First-principles data

r²SCAN+rVV10 gives single Bi atom on unsupported 1H-phase MoSe₂ monolayer with one substitutional O at an upper-face Se site (TS for passing through the sheet) a shortest Bi-Mo distance of 2.68 Å and a deformation energy of the sheet of 6.64 eV.